Computed values

RuH₂(PF₃)₄ → SiH₄ → H₂ thermal ALD cycle for RuSi on the Ru/Si-terminated RuSi(110) substrate (CsCl structure type), doses: 10 Pa for 2 s then 100 Pa for 10 s then 100 Pa for 10 s, with 5 s purges by a mean-field microkinetic model on r²SCAN+rVV10//rev-vdW-DF2 (worse than guessing on published processes) (remark: this model missed its lab check; growth from the precursor alone may be false; unlimited, CVD-like growth from an endless supply of gas, off the film's composition) → net Ru atom uptake per ALD cycle at 300 °C 2.7 atoms/nm², net Si atom uptake per ALD cycle at 300 °C 4.0 atoms/nm²
Ru thermal ALD process Ru(CH₂CHCHCH₂)(CO)₃/O₂/H₂ on Ru(0001), doses: 10 Pa for 2 s then 100 Pa for 10 s then 100 Pa for 10 s, with 5 s purges by a mean-field microkinetic model on RPBE//rev-vdW-DF2 (worse than guessing on published processes) (remark: this model missed its lab check; the precursor already loosens a ligand as it lands; the model has no sink for the precursor's carbon, so any that stays limits growth; no growth of Ru, with solid RuO2 favoured; that may be false, as this functional puts deposition too far uphill) → net Ru atom uptake per ALD cycle at 100 °C 0.00 atoms/nm²